{"formula": "Os2Si", "sg": "P-3m1, no. 164", "xc": "r2SCAN+rVV10", "formation energy from the elements [eV atom⁻¹]": -0.05}
{"formula": "Hf17Ge18", "sg": "P2_1, no. 4", "case": "(001) facet", "xc": "the study of adsorption in HSE06 (starting from r2SCAN's structures)", "N adsorption energy (HSE06) [eV]": -0.98}
{"formula": "Fe2ReIn", "sg": "Cmcm, no. 63", "xc": "r²SCAN", "remark": "the magnetic order is undecided", "total magnetic moment per atom [μ_B/atom]": 1.38}
{"formula": "W2TeS3", "sg": "P63/mmc", "xc": "the study of doping limits (r2SCAN+rVV10, against HSE06's band edges)", "E_CBM − E_pin for n-type doping [eV]": -0.93}
{"formula": "Y6Mg3O2N2Se6F2", "sg": "P-1", "case": "(-211) surface", "xc": "r2SCAN+rVV10", "surface energy σ [J/m2]": 0.78}
{"formula": "Ca2PI", "sg": "R-3m", "xc": "the study of doping limits (r2SCAN, against HSE06's band edges)", "Fermi-level limit for hole doping, measured upward from the top of the valence band [eV]": 0.44, "E_CBM − E_pin for n-type doping [eV]": -0.62, "max(n-type doping limit below CBM, p-type doping limit above VBM) [eV]": 0.44}
{"formula": "Cs3CuTi2O6", "sg": "P1, no. 1", "xc": "r²SCAN", "formation energy from the elements [eV atom⁻¹]": -2.40}
{"formula": "ScHf3C4", "sg": "Pm-3m", "case": "dilute O solute", "xc": "r²SCAN", "heat of solution of oxygen on the carbon sublattice [eV]": -6.45, "heat of solution of oxygen on the carbon sublattice at the solubility limit [eV]": 0.04, "O_C defect relaxation volume ΔV_rel [Å³]": -1.6}